Q: What does r2SCAN meta-GGA give for MgZnO2, Pmc2₁ phase, with 12.5% of Zn replaced by Sb (2.6 × 10^21 cm^-3) (ordered alloy, periodic array of neutral dopants, at the undoped r2SCAN lattice, site symmetry m, no spin-orbit coupling) (remark: not checked against measurements; the host is distorted throughout the cell; another form is close in energy, and other methods may prefer it; the conduction band edge is ill-defined)?
A: The doping-induced shift of the lowest level of the split conduction band edge (minority spin) is -1.872 eV, the spectral weight of the lowest component of the split conduction band minimum in the minority-spin channel is 41 %, the doping-induced conduction-band-edge shift ΔEc for the second-lowest split component (minority spin) is 0.909 eV and the minority-spin spectral weight of the second-lowest level of the split conduction band edge is 54 %.

Task: estimate the HSE06 on r2SCAN geometries result for P-4m2 GaAlAs2 with 6.8×10²⁰ Be atoms/cm³ occupying 6.25% of the Ga positions (ordered alloy, periodic array of neutral dopants, at the undoped r2SCAN lattice, no spin-orbit coupling) (remark: not checked against measurements).
Answer: dopant-induced shift of the lowest CBM sublevel 0.047 eV, lowest-sublevel spectral weight of the split conduction band minimum (CBM) 73 %, dopant-induced shift of the second-lowest CBM sublevel 0.192 eV and spectral weight of the first excited sublevel of the split conduction band minimum (CBM) 23 %

Q: What does r2SCAN meta-GGA give for the R3m phase of InGaZnO4 with antimony impurities occupying 6.25% of the gallium lattice sites (7.7×10²⁰ per cm³) (crystal with Ga and Zn in separate layers, periodic array of neutral dopants, at the undoped r2SCAN lattice, site symmetry 3m, no spin-orbit coupling) (remark: not checked against measurements; another form is close in energy, and other methods may prefer it; the conduction band edge is ill-defined)?
A: The dopant-induced shift of the lowest CBM sublevel is -0.542 eV, the lowest-sublevel spectral weight of the split conduction band minimum (CBM) is 65 %, the dopant-induced shift of the second-lowest CBM sublevel is 0.696 eV and the spectral weight of the first excited sublevel of the split conduction band minimum (CBM) is 34 %.